First-principles data

With LAK + Boltzmann transport, we obtain for fcc Rh(111) with a thin TiN capping layer generated by melt-quench (44×10¹⁸ atoms/m² layer, arithmetic mean of 2 samples, lateral supercell area 100 Å²) (remark: the same calculation in r2SCAN missed its lab check; a learned potential made the layer; so thin a layer can crystallize, which makes the result depend on the cell) a non-specularity 1 − p of electron scattering (0 if specular) of 0.834 and a (ρ − ρ_bulk)·d per surface of a thick film of 4.31 μΩ cm nm. Calculations on a Ga atom (bonded to 4 O; 2.31 Å from the defect) at an O vacancy holding two H (charge +2; as one H on metal and a hydroxyl; the missing O was bonded to 3 Ga; nearest metals Ga at 2.0 Å, Ga at 2.2 Å, Ga at 2.6 Å, Ga at 3.2 Å and Ga at 3.4 Å) in a-In-Ga-O (cation ratio In:Ga = 1:5) with r2SCAN (remark: not checked against measurements; a learned potential made the glass; without the cell's charged background, about 0.2 eV higher per unit of positive charge; with the core hole its sign may differ) yield a Ga 1s binding energy shift in the initial-state approximation, relative to the Ga mean in the pristine film of 0.14 eV and an initial-state Ga 1s core-level binding energy shift relative to the same atom in the defect-free structure of 0.03 eV. With ωB97M-V//ωB97X-D3(BJ), we obtain for the gas-phase dissociation Sn(O)Me2 → SnMe2 + O (remark: not checked against measurements) a bond dissociation energy at 0 K of 3.55 eV. Calculations on the gas-phase reaction Ir(MeCp)(chd) → IrH(chd) + cyclo[C(CH2)CHCHCHCH] (chd: 1,3-cyclohexadiene) with PBE0-D3(BJ) (remark: the same calculation in ωB97M-V missed its lab check on main-group barriers; the saddle lies below the separated products; a bond opens before this saddle, over an unknown barrier) yield an activation enthalpy of an individual reaction step at 298 K of 198.7 kJ mol⁻¹ and an Eyring activation entropy at 298 K and 1 bar (single step) of 4 J/(mol K). Calculations on the complexation reaction [Cu(C3H4N2)(OH)] + C3H3N2⁻ → [Cu(C3H3N2)2]⁻ + H2O in water (ligand, in any protonation state: imidazole) with r²SCAN-D4/SMD//B3LYP-D4 with 12 explicit outer waters (remark: the same calculation in ωB97M-V/SMD missed its lab check; the method's mean absolute error on like measurements is 1.9 log units) yield a log₁₀ K_bind (25 °C) of 3.5. Calculations on an O vacancy with 2 N in place of 2 O beside it near the interface of amorphous Al2O3 on amorphous InGaZnO4 (6.4 Å into the amorphous InGaZnO4 from interface 1) with HISS (remark: one site in one model; the defect moves or rebonds away from this site; a lower structure may be missing; includes a wider rearrangement of the stack; an unsure charge correction; not checked against measurements) yield a reaction energy for passivation with N2 and O2 molecules as sources and sinks of atoms (negative if exothermic), EF at mid-gap of amorphous InGaZnO4 of 6.72 eV. Calculations on BHF2(a) → BHF(a) + F(a) on the W(110) facet with harmonic transition-state theory on optB88-vdW//rev-vdW-DF2 (remark: the same calculation in rev-vdW-DF2 missed its lab check on barriers) yield a log10(kf/s⁻¹) at 200 °C of 10.3, a log10(kf/s⁻¹) at 300 °C of 10.8, a log10(kf/s⁻¹) at 400 °C of 11.2, a log10 of the reverse rate coefficient in s⁻¹ per surface site at 300 °C, for unit coverages of the reacting species of 7.3 and a log10 γ at 300 °C, γ = reaction probability per gas-surface collision of 0.0. Calculations on the reaction SiMe3(NMe2) → SiMe3* + NMe2* (SiMe3(NMe2) = (dimethylamino)trimethylsilane) on hydroxylated m-ZrO2(-111) with 4.5 bridging OH/nm² (1.33 nm² periodic slab, gas held at 10 Pa) with transition-state theory on HSE06-D3(BJ)//r²SCAN+rVV10 (remark: r2SCAN+rVV10 missed its lab check on sticking probabilities; includes a rearrangement of the surface; the saddle may be that of another motion; with estimated vibrations) yield a log10 of the first-order rate constant for reaction of the adsorbed species, in s⁻¹, at 250 °C of -0.8. With rev-vdW-DF2//r²SCAN+rVV10, we obtain for the etch step (*N)2SiF2 + HF(g) + NH3(g) → (*N)SiF3 + *NH + NH3(g) (HF breaking the Si-N back bond, with NH3 as the proton's relay; once the site has reacted with 1 HF) on a-Si3N4 (4.3 F nm⁻², 4.3 NH nm⁻²) (central Si with r(Si–F) = 1.58, 1.58 Å and r(Si–N) = 1.72, 1.74 Å before reaction, scissile bond 1.72 Å, A_cell = 1.16 nm²) (remark: r2SCAN+rVV10 missed its lab check on barriers; a higher saddle may lie on the way; its edge-sharing tetrahedra may be unusually reactive; one patch of a glass that a learned potential made; one site of one small amorphous model; the surface is metastable, as it has a lower form) a relative TS energy (separated reactants = 0) of -0.45 eV and an Ea,rev (from adsorbed products) of 0.87 eV. Calculations on oxygen vacancy in amorphous In–Ga–Zn–O (In:Ga:Zn = 5:1:6) with HISS (remark: a learned potential made the glass; leaves out levels buried in the valence band; some of its traps are shallow in r2SCAN, and may ionise in a larger cell) yield a standard deviation among sites of the filled Kohn-Sham defect level, charge state 0 of 0.49 eV. With rev-vdW-DF2, we obtain for Ru(acac)2(CO)2 adsorbed on Ru(0001) (acac: acetylacetonate) (remark: this method missed its lab check) an adsorption energy E_ads (negative = bound) of -2.88 eV and a formation energy (reference phases: Ru(s), CH4(g), H2O(g), H2(g)) of 11.53 eV. Calculations on polar Pca2₁ HfO2 containing Sc on 6.25% of cation sites together with compensating O-site vacancies on 1.56% of O sites (stress-free, one Hf30Sc2O63 SQS, most favourable unconstrained ferroelectric reversal path identified in a cell of 32 f.u.) with HSE06 on r²SCAN+rVV10 geometries yield a computed band gap (at the transition state) of 5.08 eV. With LAK ΔSCF on r²SCAN geometries, we obtain for a Ga atom (neighbours O at 1.86, 1.89 and 1.92 Å; H at 1.54 Å; nearest metal Ga at 2.75 Å; 1.54 Å from the defect) at an O vacancy holding one H (charge -1; as H on metal; the missing O was bonded to 3 In and 1 Ga; nearest metals Ga at 1.9 Å, In at 2.6 Å, In at 2.7 Å, In at 3.1 Å and Ga at 3.2 Å) in amorphous InGaZnO4 of low density (5.53 g/cm³) (remark: not checked against measurements; a learned potential made the glass; metals trap two of the electrons, and in HSE06 such forms are almost never as stable as charge +1; includes a lasting rearrangement of the glass; without the cell's charged background, about 0.2 eV higher per unit of positive charge) a XPS chemical shift ΔEb of the Ga 2p level relative to its mean in the defect-free film of 0.34 eV. With LAK on r²SCAN geometries, we obtain for an O atom (neighbours Ga at 1.89 Å (which has 4 O), Zn at 2.06 Å (4 O), In at 2.13 Å (6 O), Zn at 2.28 Å (5 O); 2.31 Å from the defect) at interstitial H (charge 0; as H on metal; nearest metals Zn at 1.7 Å, Ga at 2.3 Å, Ga at 2.6 Å, Ga at 2.9 Å and Ga at 3.0 Å) in amorphous In-Ga-Zn-O (In:Ga:Zn = 1:2:1) (remark: a learned potential made the glass; this form is never the stable one in HSE06) a s contribution to the local spin moment in the PAW sphere of 0.007 electrons and a p-orbital spin population in the atom's PAW sphere of 0.101 electrons. With RPBE//r²SCAN+rVV10, we obtain for the reaction H* + H* → H2(g) (recombinative desorption) at the two atoms of one dimer (Ge-H and Sn-H) on H-covered Ge(001)-2×1 (2.56 nm² cell) (remark: r2SCAN+rVV10 missed its lab check on barriers; a higher saddle may lie on the way; the surface rearranged as it relaxed) an activation energy barrier (Ea) of 1.59 eV and an Ea,rev (from adsorbed products) of 1.07 eV. With harmonic transition-state theory on rev-vdW-DF2, we obtain for the reaction NBN* → BN* + N* on Mo(321) (remark: this method missed its lab check on barriers) a log10(kf/s⁻¹) at 200 °C of 3.3, a log10(kf/s⁻¹) at 300 °C of 4.9, a log10(kf/s⁻¹) at 400 °C of 6.1 and a log10 of the reverse rate coefficient in s⁻¹ per surface site at 300 °C, for unit coverages of the reacting species of 3.6. With r²SCAN+rVV10, we obtain for the reaction B(C2H5)3(g) → B(C2H5)2* + C2H5* (dissociative adsorption; B(C2H5)2 goes to the N atom and C2H5 to the In atom) at two bonded surface atoms (bare In and bare N) on InN(10-10) surface without adsorbates (cell cross-section 1.61 nm² parallel to the surface) (remark: not checked against measurements) an adsorption energy of the reactant before it reacts (negative values mean binding) of -1.88 eV and an energy of the product relative to the separated reactants of -2.91 eV. With scalar-relativistic Hartree-Fock, we obtain for a pair of neutral N and Al atoms in vacuum (lowest electronic state found, head-on collision, vs. center-of-mass energy) (remark: not checked against measurements) a r_min(E = 1 eV) of 1.499 angstrom, a r_min(E = 3 eV) of 1.377 angstrom, a r_min(E = 10 eV) of 1.183 angstrom, a r_min(E = 30 eV) of 0.972 angstrom, a r_min(E = 100 eV) of 0.681 angstrom and a r_min(E = 300 eV) of 0.4746 angstrom. Calculations on tetragonal WSi2(110)/TiN(111) CSL heterointerface (Ti-terminated TiN) with interstitial N (solute coverage 1 atom per 0.71 nm², 4:9 coincidence cell, 0.2° rotation, TiN strained 1.2% and 0.4%) with r2SCAN (remark: this method missed its lab check; an idealized interface, with no sites tried inside the TiN; the conductor would break within itself first) yield a change in ideal work of separation per segregant atom, Rice-Wang thermodynamic model, segregant on the TiN fracture surface (negative if embrittling) of -1.94 eV and a change in ideal work of separation per unit area on solute segregation, solute remaining on the TiN surface of -0.44 J/m2. With DD-PBE0 on r²SCAN+rVV10 geometries, we obtain for RP Ba2HfO4 (I4/mmm film in (001) orientation, strained -2% along both in-plane directions) (remark: not checked against measurements) a computed band gap of 5.31 eV. With r²SCAN+rVV10//rev-vdW-DF2, we obtain for the reaction CoO(Cp)* → Co(Cp)* + O* on Co(0001) (remark: the same calculation in rev-vdW-DF2 missed its lab check; the barrier may be too low, as DFT didn't follow the whole path; the barrier may be far too high, as the path may not begin at the reactant's lowest pose) a reaction barrier measured from the adsorbed reactant of 0.82 eV. With PBE0-D3(BJ)/SMD//B3LYP-D4 with no outer waters, we obtain for the aqueous conversion of [Ge(H2SiO4)(OH)4]²⁻ (trigonal bipyramidal, singlet, ligand bound by 1 O, protonated at O ×2) to [Ge(H3SiO4)(OH)5]²⁻ (octahedral, singlet, ligand bound by 1 O, protonated at O ×3) (balanced by liquid water; ligand, in any protonation state: silicate) (remark: not checked against measurements) a standard Gibbs energy change at 25 °C of 7.7 kJ mol⁻¹. With r²SCAN+rVV10, we obtain for CoCp(CO)2 adsorbed on amorphous HfO2 with 6.7 OH per nm² (molecularly adsorbed at 0.84 per nm²) (remark: not checked against measurements; one small patch, and a learned potential made the glass) an adsorption energy (negative if bound) of -1.02 eV. Calculations on Mg on In's site next to a vacancy of In in bixbyite In2O3 (Ia-3) (charge 0, spin 1, on the In site with 6 O at a mean 2.18 Å and the In site with 6 O at a mean 2.19 Å, about C1 symmetry, nucleus: O with 3 In at 2.07 to 2.15 Å, 2.82 Å from the atom with the most spin) with HSE06 yield a ¹⁷O A-tensor eigenvalue of smallest magnitude of -0.10 MHz, a ¹⁷O HFC principal value Aii (second largest in magnitude) of -0.29 MHz, a ¹⁷O A-tensor eigenvalue of largest magnitude of -8.24 MHz and a core contribution to the ¹⁷O Fermi contact term of 2.08 MHz. Calculations on Ir(acac)(CO)2 adsorbed on Ir(111) precovered with 5.0 O per nm² (1.61 nm² cell, acac: acetylacetonate) with rev-vdW-DF2 yield an adsorbate net charge from Bader charge analysis of 0.00 e, a work function shift upon adsorption of -0.78 eV and a harmonic ν_max of the adsorbate of 3119 cm-1. Calculations on Mg on Al's site in In3AlAs4 (P-43m) (an ordered alloy) with HSE06 + a hydrogenic model with r²SCAN's band mass (remark: spin-orbit coupling matters here, and is left out; not checked against measurements) yield an E(0/1-) - E_VBM of 0.04 eV and an E_CBM - E(0/1-) of 0.99 eV. With rev-vdW-DF2, we obtain for the reaction N2H4* → 2 NH2* on Rh(111) precovered with 7.9 NH per nm² (1.01 nm² cell) (remark: this method missed its lab check on clean surfaces' barriers; the layer rearranges into a higher form than its reference, and a lower one may exist; the barrier may be too high, as the path starts above the reactants' lowest state) a reaction barrier measured from the adsorbed reactant of 0.78 eV and an Ea,rev (from separately adsorbed products) of 1.08 eV. Calculations on the gas-phase dissociation TaFCl3 → TaCl3 + F with PBE0-D3(BJ)//ωB97X-D3(BJ) (remark: not checked against measurements; a ground state's spin is unsure) yield a bond dissociation energy at 0 K of 5.82 eV. Calculations on anatase TiO2 ((001) film clamped to the lattice of LaNiO3, space group I41/amd, the ideal anatase cell's axes a ≤ b) with PBEsol on r²SCAN+rVV10 geometries (remark: this method missed its lab check) yield an ε∞ along a of 6.89, a high-frequency dielectric constant along b of 6.89 and a clamped-ion dielectric constant in the c direction of 6.35. With RPBE//PBE0-D3(BJ), we obtain for the gas-phase reaction NbF4 → NbF3 + F (remark: not checked against measurements; a ground state's spin is unsure) a reaction enthalpy at 298 K of 553.1 kJ mol⁻¹. Calculations on a 2-atom Bi cluster on bare AlN(10-10) (lowest form found, unreacted with the surface) with r²SCAN+rVV10 (remark: this method missed its lab check) yield a binding energy per atom relative to isolated adatoms (positive = bound) of 0.64 eV, an energy to remove one atom from the cluster as an isolated adatom of 1.29 eV and a cohesive energy per atom of the adsorbed cluster, including its bonding to the surface, vs. free atoms (positive = bound) of 2.67 eV. Calculations on the gas-phase reaction OsO2 → OsO + O with a collision-limit estimate on PBE0-D3(BJ) (remark: not checked against measurements; spin-orbit coupling is treated only roughly; a ground state's spin is unsure) yield an upper-bound log10 k(p→∞) at 200 °C, with k in s⁻¹ of -50.1, an upper-bound log10 k(p→∞) at 300 °C, with k in s⁻¹ of -38.5 and an upper-bound log10 k(p→∞) at 400 °C, with k in s⁻¹ of -30.4.